- In7Al (Fm-3m), neutral In vacancy (next to 12 In), 32-atom cell, Al-rich: MACE-MPA-0 (machine-learned potential) formation energy 0.2 eV
- Pd1 S8 V4 (I-4m2, #119), neutral missing sulfur atom (3-fold site), 26-atom host supercell, chemical potentials taken from the elemental phases: HSE06 (remark: doubtful: it includes the strain energy of another functional's geometry) formation energy 0.6 eV
- Cd3 S4 Te2 Zn3 (Cm, #8), neutral missing zinc atom (site 1 of 3), 36-atom host supercell, chemical potentials taken from the elemental phases: PBEsol formation energy 1.7 eV
- Mo3 Na2 O16 Te3 (C2, #5), neutral missing oxygen atom (site 1 of 8), 24-atom host supercell, chemical potentials taken from the elemental phases: PBEsol formation energy 3.0 eV